We ran RPBE on r2SCAN geometries on a recoiling N atom in AlN (P63mc) (wurtzite structure, bonded to 4 Al, 192-atom cell at 0 K, kicked along [0.19 0.81 -1 0.17], 14° from pointing at a bonded neighbour, on a line that passes 0.4 Å from the Al atom 1.8 Å ahead, one trajectory after a recoil of 61.6 eV) (remark: not checked against measurements) and found that its E_stored (relaxed defect configuration) is 9.17 eV.